First-principles data

[DD-PBE0] chlorine-on-oxygen substitutional defect in amorphous indium-gallium-zinc oxide (In:Ga:Zn molar ratio of 2:1:2) (remark: a learned potential made the glass; not checked against measurements; some of the neutral vacancies are shallow in r2SCAN, and may ionise in a larger cell): standard deviation over sites of the Fermi level, counted upwards from the conduction band minimum, at which the ion takes two electrons and parts into a neutral O vacancy and a distant ion (charge +1) = 0.28 eV
[HSE06 (relaxed in HSE06)] Cl on O's site in amorphous In-Zn oxide (In:Zn = 1:1) (remark: a learned potential made the glass; not checked against measurements; the sites that gave a value needn't be typical; some of the neutral vacancies are shallow in r2SCAN, and may ionise in a larger cell): standard deviation over sites of the Fermi level, counted upwards from the conduction band minimum, at which the ion takes two electrons and parts into a neutral O vacancy and a distant ion (charge +1) = 0.19 eV
[HSE06 (relaxed in HSE06)] F_O in a-InGaZnO4 (cooling rate 3 K/ps) (remark: a learned potential made the glass; not checked against measurements; some of the neutral vacancies are shallow in r2SCAN, and may ionise in a larger cell): standard deviation over sites of the Fermi level, counted upwards from the conduction band minimum, at which the ion takes two electrons and parts into a neutral O vacancy and a distant ion (charge +1) = 0.21 eV
[DD-PBE0] F-doped amorphous In-Zn-O (one F_O, In:Zn = 2:1) (remark: a learned potential made the glass; not checked against measurements; the sites that gave a value needn't be typical; some of the neutral vacancies are shallow in r2SCAN, and may ionise in a larger cell): standard deviation over sites of the Fermi level, counted upwards from the conduction band minimum, at which the ion takes two electrons and parts into a neutral O vacancy and a distant ion (charge +1) = 0.27 eV